DFT results

Cs2La2SnPbF12 (space group P3) by r²SCAN => energy of mixing from CsLaPbF6 and CsLaSnF6 in the P321 structure 1.590 meV/atom